With PET-OMAD-S (machine-learned potential), we obtain for orthorhombic BiIn₃Ag₃Sb [Pmm2] a lowest optical phonon at the zone centre (negative if imaginary) of 17.47 cm⁻¹.

With MACE-MPA-0+D3(BJ) (machine-learned potential), we obtain for hexagonal lithium phosphide (-0.5% biaxial strain in the (11-20) plane) a lowest optical phonon at the zone centre (negative if imaginary) of 132.2 cm⁻¹.

Calculations on cubic SnTiMg₄O₈ [F-43m] with MACE-MPA-0 (machine-learned potential) yield a lowest optical phonon at the zone centre (negative if imaginary) of 149.2 cm⁻¹.

Calculations on monoclinic PtPdI₄ [Pc] with MACE-MPA-0 (machine-learned potential) yield a lowest optical phonon at the zone centre (negative if imaginary) of 27.89 cm⁻¹.